Calculated properties

PbO, sheet; DFT-r2SCAN; ionization energy: 4.7 eV
LiMnVF6 (No. 102); DFT-r2SCAN; magnetic moment: 0.8 μB per atom